DFT results

At the RPA@r²SCAN level, CrMn2 in Fd-3m shows a formation energy from the elements of 0.13 eV atom⁻¹.

At the PET-OMat-S (machine-learned potential) level, B4NP2Sb in P3m1, no. 156 shows a formation energy from the elements of 0.16 eV atom⁻¹.

According to PET-OMAD-S (machine-learned potential), Zr6SiP2 in P-62m, no. 189 has a formation energy from the elements of -1.03 eV atom⁻¹.

As measured, SnTe (Fm-3m) has a formation enthalpy of -59.4 kJ/mol. At the DFT-HSE06 level, zinc-blende tin telluride (remark: doubtful: it includes the strain energy of another functional's geometry) shows a formation energy from the elements of 0.03 eV atom⁻¹.

At the SevenNet-0 (machine-learned potential) level, RbBiSTe in R3m, no. 160 shows a formation energy from the elements of -0.70 eV atom⁻¹.

According to rev-vdW-DF2, ordered Zr1.5Ti1.5TaN in Fmmm, no. 69 has a formation energy from the elements of -0.77 eV atom⁻¹.

According to DFT-r2SCAN, FeAu4PdSb in P4/mmm, no. 123 (remark: not the ground state) has a formation energy from the elements of 0.03 eV atom⁻¹.

At the DFT-PBEsol level, TiSeS in P-4m2, no. 115 shows a formation energy from the elements of -1.22 eV atom⁻¹.

According to DFT-HSE06, TaRuW2Mo2 in I4/mmm, no. 139 has a formation energy from the elements of 0.06 eV atom⁻¹.

According to mBEEF, ordered BaIrAl3.5In0.5 in P2/m, no. 10 (remark: doubtful: it includes the strain energy of another functional's geometry) has a formation energy from the elements of -0.53 eV atom⁻¹.

According to DFT-PBEsol, Ga2GeSe5 in Cmcm, no. 63 has a formation energy from the elements of -0.27 eV atom⁻¹.

At the DFT-r2SCAN level, Co2Cu4AgAl in Pmm2, no. 25 (remark: doubtful: it includes the strain energy of another functional's geometry) shows a formation energy from the elements of 0.09 eV atom⁻¹.

According to WC, ordered AlP0.8Sb0.2 in R3m, no. 160 (remark: doubtful: it includes the strain energy of another functional's geometry) has a formation energy from the elements of -0.46 eV atom⁻¹.

At the DFT-r2SCAN level, wurtz-stannite Ag2HgGeS4 in Pmn21 shows a formation energy from the elements of -0.30 eV atom⁻¹.

According to DFT-PBEsol, V7Pt in I4/mmm, no. 139 has a formation energy from the elements of -0.25 eV atom⁻¹.

According to DFT (LDA), Ba6Mo2N6O in R-3, no. 148 (remark: doubtful: it includes the strain energy of another functional's geometry) has a formation energy from the elements of -1.26 eV atom⁻¹.

According to RPA@PBEsol, HfFe5B2 in Immm, no. 71 (remark: doubtful: it includes the strain energy of another functional's geometry) has a formation energy from the elements of -0.30 eV atom⁻¹.

At the DFT-r2SCAN level, LaSi3 in Pm-3m shows a formation energy from the elements of -0.07 eV atom⁻¹.

At the DFT (LDA) level, Ta8Ru3Cd in P4/mmm, no. 123 (remark: doubtful: it includes the strain energy of another functional's geometry) shows a formation energy from the elements of -0.07 eV atom⁻¹.

According to DFT-PBEsol, Sc2TaN3O in Immm, no. 71 has a formation energy from the elements of -1.57 eV atom⁻¹.

According to SevenNet-0 (machine-learned potential), CdIn2SiO6 in R3, no. 146 (R3-type order, 62% pairs of dissimilar atoms) has a formation energy from the elements of -1.71 eV atom⁻¹.

According to DFT-HSE06, La12NiAuIn4 in P-62m, no. 189 has a formation energy from the elements of -0.43 eV atom⁻¹.

At the DFT (LDA) level, ordered In0.75Ga0.25P0.25As0.75 in Cm, no. 8 (remark: doubtful: it includes the strain energy of another functional's geometry) shows a formation energy from the elements of -0.24 eV atom⁻¹.

According to DFT-HSE06, RaSrCaFeSe6 in F-43m (remark: doubtful: it includes the strain energy of another functional's geometry) has a formation energy from the elements of -1.06 eV atom⁻¹.